PBEsol at r2SCAN's lattice predicts that a fluorine-on-oxygen substitution neighboring a silicon-on-hafnium substitution (F_O–Si_Hf) in ordered Hf₀.₅Zr₀.₅O₂ (space group Pc, #7) (polar o-phase, alternating Hf/Zr (001) layers, q = +1, 3-coordinate O site, defect point group C1) has a mean distance from Si to 3 O neighbours (for the defect's Si) of 1.641 Å and a bond length F-Hf (at the defect) of 2.072 Å.